Simulation summary

Task: estimate the r2SCAN result for CuGaTeS (I2_12_12_1, #24).
Answer: Cu root mean square displacement (1D RMSD) at 298 K 0.127 Å, Ga root mean square displacement (1D RMSD) at 298 K 0.100 Å, Te root mean square displacement (1D RMSD) at 298 K 0.094 Å and S root mean square displacement (1D RMSD) at 298 K 0.096 Å

Task: estimate the r2SCAN+rVV10 result for the 197Au Mössbauer parameters of Ag5AuTe4 (C2/m, #12).
Answer: quadrupole splitting (QS) at the Au site -2.45 mm/s, EFG Vzz (Au) -22.9 ×10²¹ V/m² and EFG asymmetry (Au) 0.25

Task: estimate the r2SCAN + spin-orbit coupling result for Sc2Mn3Ir (P6_3/mmc, #194).
Answer: Ir orbital moment for magnetization along [210] -0.019 μ_B, μ_orb of Sc (spins ∥ b) -0.004 μ_B, μ_orb of Mn (spins ∥ b) 0.017 μ_B and μ_orb of Ir (spins ∥ b) 0.009 μ_B

Task: estimate the r2SCAN with HSE06 band edges result for a vanadium atom occupying a lanthanum lattice site in rhombohedral lanthanum oxyfluoride (optimal growth conditions for forming the defect).
Answer: formation energy E_f of the defect with charge +2 for a Fermi level at the top of the valence band -4.55 eV, formation energy E_f of the defect with charge +1 for a Fermi level at the top of the valence band -1.66 eV, formation energy E_f of the defect with charge 0 for a Fermi level at the top of the valence band 1.74 eV, formation energy E_f of the defect with charge -1 for a Fermi level at the top of the valence band 6.12 eV, formation energy E_f of the defect with charge -2 for a Fermi level at the top of the valence band 10.95 eV and formation energy E_f of the defect with charge -3 for a Fermi level at the top of the valence band 16.33 eV